Calculated properties

Compound, Space group, Case, Method, Result
Mo3ReS8, P-6m2, +0.8% biaxial strain in the (0001) plane, PBE+D3(BJ), lattice parameter along the a axis 3.171 angstrom; lattice parameter c 23.91 angstrom; calculated density 5.826 g/cm^3; average nearest-neighbor distance ⟨dNN⟩ 2.402 angstrom; distance from sulfur to the closest atom in its first coordination shell 2.394 angstrom; longest center-to-vertex distance in the S coordination polyhedron 2.405 angstrom
ScAlB2N4, Pm, -2% uniaxial strain along [001], PBEsol, lattice parameter along the a axis 4.466 angstrom; unit cell dimension b 2.886 angstrom; lattice parameter c 5.247 angstrom; calculated density 3.677 g/cm^3; average nearest-neighbor distance ⟨dNN⟩ 1.640 angstrom; distance from boron to the closest atom in its first coordination shell 1.502 angstrom